DFT results

1212-type TlBa2YCu2O7; r2SCAN; density of states effective mass for electrons: 2.7 mₑ; CB effective density of states at room temperature: 1.1e+20 per cm³; energy of the next same-spin conduction band above the lowest conduction band: 0.00 eV; mh*: 0.55 mₑ; hole DOS effective mass: 2.9 mₑ; hole effective density of states (Nv) at room temperature: 1.3e+20 per cm³
CsNaPtSb2 (Cmcm, #63); r2SCAN+rVV10; density of states effective mass for electrons: 2.0 mₑ; CB effective density of states at room temperature: 7.2e+19 per cm³; energy separation between the two lowest conduction bands: 0.00 eV; mh*: 0.68 mₑ; hole DOS effective mass: 1.7 mₑ; hole effective density of states (Nv) at room temperature: 5.7e+19 per cm³
PmDyO2Se (P2_1/m, #11); r2SCAN; density of states effective mass for electrons: 1.2 mₑ; CB effective density of states at room temperature: 3.1e+19 per cm³; energy separation between the two lowest conduction bands: 0.00 eV; mh*: 0.88 mₑ; hole DOS effective mass: 2.2 mₑ; hole effective density of states (Nv) at room temperature: 8.2e+19 per cm³
ordered Hg0.5Cd0.5Te (I-42d, #122); r2SCAN+rVV10; density of states effective mass for electrons: 0.035 mₑ; CB effective density of states at room temperature: 1.7e+17 per cm³; energy separation between the two lowest conduction bands: 1.93 eV; mh*: 0.53 mₑ; hole DOS effective mass: 1.5 mₑ; hole effective density of states (Nv) at room temperature: 4.4e+19 per cm³
beta-NaFeO2-type LiGaSe2; r2SCAN; density of states effective mass for electrons: 0.31 mₑ; CB effective density of states at room temperature: 4.2e+18 per cm³; energy separation between the two lowest conduction bands: 0.45 eV; mh*: 0.92 mₑ; hole DOS effective mass: 1.1 mₑ; hole effective density of states (Nv) at room temperature: 3e+19 per cm³
Tl2YP2S7 (C2/c, #15); r2SCAN+rVV10; density of states effective mass for electrons: 1.6 mₑ; CB effective density of states at room temperature: 4.9e+19 per cm³; energy separation between the two lowest conduction bands: 0.00 eV; mh*: 1.8 mₑ; hole DOS effective mass: 2.8 mₑ; hole effective density of states (Nv) at room temperature: 1.1e+20 per cm³
BaGe(AsO4)2 (C2/m, #12); r2SCAN; density of states effective mass for electrons: 0.48 mₑ; CB effective density of states at room temperature: 8.3e+18 per cm³; energy separation between the two lowest conduction bands: 1.97 eV; mh*: 2.6 mₑ; hole DOS effective mass: 5.1 mₑ; hole effective density of states (Nv) at room temperature: 2.9e+20 per cm³
CaIn2As2 (R-3m, #166); r2SCAN+rVV10; density of states effective mass for electrons: 0.062 mₑ; CB effective density of states at room temperature: 3.9e+17 per cm³; energy separation between the two lowest conduction bands: 1.11 eV; mh*: 0.13 mₑ; hole DOS effective mass: 0.29 mₑ; hole effective density of states (Nv) at room temperature: 4e+18 per cm³
CsTlW2O8 (P-3m1, #164); r2SCAN; density of states effective mass for electrons: 5.8 mₑ; CB effective density of states at room temperature: 3.5e+20 per cm³; energy separation between the two lowest conduction bands: 1.76 eV; mh*: 4.5 mₑ; hole DOS effective mass: 15 mₑ; hole effective density of states (Nv) at room temperature: 1.4e+21 per cm³
TlMnInBr4 (P2_1/m, #11); r2SCAN+U+rVV10; density of states effective mass for electrons: 0.89 mₑ; CB effective density of states at room temperature: 2.1e+19 per cm³; energy of the next same-spin conduction band above the lowest conduction band: 0.07 eV; mh*: 1.9 mₑ; hole DOS effective mass: 2.3 mₑ; hole effective density of states (Nv) at room temperature: 8.6e+19 per cm³
TmAgSe2 (P2_12_12_1, #19); r2SCAN; density of states effective mass for electrons: 1.3 mₑ; CB effective density of states at room temperature: 3.8e+19 per cm³; energy separation between the two lowest conduction bands: 0.00 eV; mh*: 0.61 mₑ; hole DOS effective mass: 0.62 mₑ; hole effective density of states (Nv) at room temperature: 1.2e+19 per cm³
Cs5IO6 (C2/m, #12); r2SCAN; density of states effective mass for electrons: 0.47 mₑ; CB effective density of states at room temperature: 8e+18 per cm³; energy separation between the two lowest conduction bands: 1.85 eV; mh*: 6.1 mₑ; hole DOS effective mass: 11 mₑ; hole effective density of states (Nv) at room temperature: 8.5e+20 per cm³
SrZn3(CO3)4 (R32, #155); r2SCAN; density of states effective mass for electrons: 1.7 mₑ; CB effective density of states at room temperature: 5.6e+19 per cm³; energy separation between the two lowest conduction bands: 0.68 eV; mh*: 3.4 mₑ; hole DOS effective mass: 3.5 mₑ; hole effective density of states (Nv) at room temperature: 1.7e+20 per cm³
ThVO4F (C2/m, #12); r2SCAN; density of states effective mass for electrons: 2.1 mₑ; CB effective density of states at room temperature: 7.6e+19 per cm³; energy separation between the two lowest conduction bands: 0.10 eV; mh*: 4.0 mₑ; hole DOS effective mass: 4.7 mₑ; hole effective density of states (Nv) at room temperature: 2.5e+20 per cm³
NaSrTbCl6 (P-31c, #163); r2SCAN+rVV10; density of states effective mass for electrons: 3.8 mₑ; CB effective density of states at room temperature: 1.8e+20 per cm³; energy separation between the two lowest conduction bands: 0.01 eV; mh*: 4.3 mₑ; hole DOS effective mass: 6.6 mₑ; hole effective density of states (Nv) at room temperature: 4.3e+20 per cm³
RbBeRhSe3 (Cmcm, #63); r2SCAN; density of states effective mass for electrons: 5.2 mₑ; CB effective density of states at room temperature: 3e+20 per cm³; energy separation between the two lowest conduction bands: 0.69 eV; mh*: 1.7 mₑ; hole DOS effective mass: 7.2 mₑ; hole effective density of states (Nv) at room temperature: 4.9e+20 per cm³
C12H18N2O3S (P-1, #2); r2SCAN+rVV10; density of states effective mass for electrons: 4.6 mₑ; CB effective density of states at room temperature: 2.5e+20 per cm³; energy separation between the two lowest conduction bands: 0.08 eV; mh*: 6.5 mₑ; hole DOS effective mass: 4.8 mₑ; hole effective density of states (Nv) at room temperature: 2.7e+20 per cm³
La2GeRuO8 (C2, #5); r2SCAN; density of states effective mass for electrons: 5.4 mₑ; CB effective density of states at room temperature: 3.1e+20 per cm³; energy of the next same-spin conduction band above the lowest conduction band: 0.11 eV; mh*: 6.9 mₑ; hole DOS effective mass: 7.8 mₑ; hole effective density of states (Nv) at room temperature: 5.5e+20 per cm³
RbNa2BS3 (Pmmn, #59); r2SCAN+rVV10; density of states effective mass for electrons: 3.2 mₑ; CB effective density of states at room temperature: 1.5e+20 per cm³; energy separation between the two lowest conduction bands: 0.00 eV; mh*: 1.2 mₑ; hole DOS effective mass: 1.6 mₑ; hole effective density of states (Nv) at room temperature: 5.1e+19 per cm³
CaAg2ZnF8 (P-1); r2SCAN; density of states effective mass for electrons: 10 mₑ; CB effective density of states at room temperature: 8.1e+20 per cm³; energy of the next same-spin conduction band above the lowest conduction band: 0.07 eV; mh*: 7.1 mₑ; hole DOS effective mass: 9.1 mₑ; hole effective density of states (Nv) at room temperature: 6.9e+20 per cm³
CsGeI2Br (Cm, #8); r2SCAN+rVV10; density of states effective mass for electrons: 0.30 mₑ; CB effective density of states at room temperature: 4.1e+18 per cm³; energy separation between the two lowest conduction bands: 0.11 eV; mh*: 0.12 mₑ; hole DOS effective mass: 0.12 mₑ; hole effective density of states (Nv) at room temperature: 1.1e+18 per cm³
C14H18CdO12S2 (P-1, #2); r2SCAN+rVV10; density of states effective mass for electrons: 4.0 mₑ; CB effective density of states at room temperature: 2e+20 per cm³; energy separation between the two lowest conduction bands: 0.50 eV; mh*: 6.6 mₑ; hole DOS effective mass: 5.8 mₑ; hole effective density of states (Nv) at room temperature: 3.5e+20 per cm³
Y4MnOSe6 (P6_3mc, #186); r2SCAN; density of states effective mass for electrons: 4.6 mₑ; CB effective density of states at room temperature: 2.5e+20 per cm³; energy of the next same-spin conduction band above the lowest conduction band: 0.00 eV; mh*: 2.2 mₑ; hole DOS effective mass: 5.3 mₑ; hole effective density of states (Nv) at room temperature: 3.1e+20 per cm³
Rb2CoVS4 (Fddd); r2SCAN+rVV10; density of states effective mass for electrons: 16 mₑ; CB effective density of states at room temperature: 1.5e+21 per cm³; energy of the next same-spin conduction band above the lowest conduction band: 0.00 eV; mh*: 3.3 mₑ; hole DOS effective mass: 5.2 mₑ; hole effective density of states (Nv) at room temperature: 3e+20 per cm³
ordered Rb0.5Na1.5CuAs (Pm, #6); r2SCAN; density of states effective mass for electrons: 0.28 mₑ; CB effective density of states at room temperature: 3.7e+18 per cm³; energy separation between the two lowest conduction bands: 0.92 eV; mh*: 0.86 mₑ; hole DOS effective mass: 1.4 mₑ; hole effective density of states (Nv) at room temperature: 4.2e+19 per cm³
Mg3NiCl8 (R-3m); r2SCAN+U+rVV10; density of states effective mass for electrons: 5.3 mₑ; CB effective density of states at room temperature: 3e+20 per cm³; energy of the next same-spin conduction band above the lowest conduction band: 0.04 eV; mh*: 2.3 mₑ; hole DOS effective mass: 3.2 mₑ; hole effective density of states (Nv) at room temperature: 1.4e+20 per cm³
C12H10Hg (P2_1/c, #14); r2SCAN+rVV10; density of states effective mass for electrons: 1.4 mₑ; CB effective density of states at room temperature: 4.3e+19 per cm³; energy separation between the two lowest conduction bands: 0.07 eV; mh*: 2.3 mₑ; hole DOS effective mass: 4.3 mₑ; hole effective density of states (Nv) at room temperature: 2.2e+20 per cm³
La3LuBeS7 (P6_3, #173); r2SCAN; density of states effective mass for electrons: 3.4 mₑ; CB effective density of states at room temperature: 1.6e+20 per cm³; energy separation between the two lowest conduction bands: 0.84 eV; mh*: 1.1 mₑ; hole DOS effective mass: 1.5 mₑ; hole effective density of states (Nv) at room temperature: 4.6e+19 per cm³
Hg2ZnTe3 (Cc, #9); r2SCAN+rVV10; density of states effective mass for electrons: 0.024 mₑ; CB effective density of states at room temperature: 9.5e+16 per cm³; energy separation between the two lowest conduction bands: 0.87 eV; mh*: 0.50 mₑ; hole DOS effective mass: 0.98 mₑ; hole effective density of states (Nv) at room temperature: 2.4e+19 per cm³
Ca3InAs3 (Pnma); r2SCAN+rVV10; density of states effective mass for electrons: 0.67 mₑ; CB effective density of states at room temperature: 1.4e+19 per cm³; energy separation between the two lowest conduction bands: 0.00 eV; mh*: 0.51 mₑ; hole DOS effective mass: 0.82 mₑ; hole effective density of states (Nv) at room temperature: 1.9e+19 per cm³
EuNiF5 (C2/c, #15); r2SCAN+U; density of states effective mass for electrons: 20 mₑ; CB effective density of states at room temperature: 2.2e+21 per cm³; energy of the next same-spin conduction band above the lowest conduction band: 0.00 eV; mh*: 15 mₑ; hole DOS effective mass: 14 mₑ; hole effective density of states (Nv) at room temperature: 1.2e+21 per cm³
Na2UTaO6 (P4mm); r2SCAN+U; density of states effective mass for electrons: 5.0 mₑ; CB effective density of states at room temperature: 2.8e+20 per cm³; energy of the next same-spin conduction band above the lowest conduction band: 0.03 eV; hole DOS effective mass: 33 mₑ; hole effective density of states (Nv) at room temperature: 4.7e+21 per cm³; separation of the two highest valence bands in the VBM spin channel: 1.05 eV